Simulation summary

Formula & Space group & System & Method & Remark & Result & experimental value \\
\hline
WC-type molybdenum phosphide & - & +1.6% uniaxial strain along [11-20], other dimensions held & LDA+SOC & - & density of states within about 0.2 eV of the Fermi energy 0.431 states/eV per atom; average Fermi velocity 5.713 10⁵ m/s & - \\
SnZrSe$_4$ & - & sheet, on the lattice of ZrSnS4 & MACE-MPA-0 (machine-learned potential) & without LO-TO splitting & highest Γ-point phonon frequency 228 cm⁻¹ & - \\
ordered SrZr$_{0.5}$Ti$_{0.5}$O$_3$ & I4/m, no. 87 & at 6 GPa & PW91 & - & calculated min. direct gap 2.888 eV & - \\
VNbO4 & Pc & - & PBE & - & density of states within about 0.4 eV of the Fermi energy 0.373 states/eV per atom; degree of spin polarisation around E$_F$ 82.54 %; largest on-site spin moment 1.692 Bohr magnetons & - \\
Heusler ZnNi$_2$Ge & - & - & RPBE & - & volume 12.6 A^3/atom & - \\
Cr$_3$B$_4$ & Immm, no. 71 & - & LDA & - & calculated band gap 0.00 eV & band gap = 0 eV (metallic, no gap) \\
Cr$_2$WB$_3$ & C2/m, no. 12 & - & r2SCAN & - & density of states within about 0.4 eV of the Fermi energy 0.557 states/eV per atom & - \\
SnGePb4 & P3m1 & - & r2SCAN & - & ΔH$_f$ 0.19 eV/atom & - \\
Sc2InAlN4 & Pmmm & -0.75% biaxial strain in the (001) plane & r2SCAN0 & - & calculated min. direct gap 3.008 eV & - \\
AlScLa$_2$O$_6$ & P4/mmm, no. 123 & - & r2SCAN & - & m$_h$* (harmonic average over directions) 0.767 m0 & - \\
ordered Ta$_{0.5}$Nb$_{0.5}$Ru$_3$ & P4/mmm, no. 123 & - & PBEsol & - & density of states within about 0.2 eV of the Fermi energy 1.136 states/eV per atom & - \\
VNbTaN$_3$ & P3m1, no. 156 & +2.4% biaxial strain in the (0001) plane & PBE & doubtful & density of states within about 0.2 eV of the Fermi energy 0.148 states/eV per atom & - \\
ZrTa2 & I4/mmm & - & PBEsol & without LO-TO splitting & highest Γ-point phonon frequency 175 cm⁻¹ & - \\
In5AlP6 & Pm & +1% biaxial strain in the (001) plane, other dimensions held & SevenNet-0 (machine-learned potential) & - & strain energy 2.178 meV/atom; mean biaxial stress (tension positive) 1.350 GPa & - \\
L12 Ni3Ge & Pm-3m & at 2 GPa & AM05 & - & average Fermi velocity 1.629 10⁵ m/s & - \\
PbSi$_5$C$_5$Sn & P3m1, no. 156 & +1.6% biaxial strain in the (0001) plane & PBE & - & density of states within about 0.4 eV of the Fermi energy 0.135 states/eV per atom & - \\
antimony telluride (Sb$_2$Te$_3$) & - & sheet, -0.5% biaxial strain in its plane & PBE+D3(BJ) & - & conduction band minimum below the vacuum level 4.04 eV & - \\
germanium telluride (GeTe) & - & sheet, +3% biaxial strain in its plane & SCAN & - & calculated min. direct gap 0.954 eV & - \\
V2PAsS6 & Cm & - & PBE & - & calculated band gap 0.00 eV & - \\
TiVSi4 & F222 & -2% biaxial strain in the (100) plane & r2SCAN & - & longest Si–X distance (X = first-shell neighbor) 2.736 Å; relative change in the (100) interplanar spacing 0.661 % & - \\
GaInNSb & R3m, no. 160 & +2.4% biaxial strain in the (10-10) plane, other dimensions held & PBE & - & density of states within about 0.2 eV of the Fermi energy 0.263 states/eV per atom; mean biaxial stress (tension positive) 2.913 GPa & - \\
SnMgS$_2$ & - & sheet, +1% uniaxial strain along a shortest lattice vector & LDA & - & electron effective mass 0.27 m0 & - \\
Ni$_6$ZrSi$_6$ & P6/mmm, no. 191 & - & TPSS & doubtful: it includes the strain energy of another functional's geometry & ΔH$_f$ -0.62 eV/atom & - \\
ordered In$_{0.5}$Ga$_{1.5}$TlP$_3$ & P$\bar{4}$m2, no. 115 & - & PET-OMAD-S (machine-learned potential) & - & volume 23.2 A^3/atom & - \\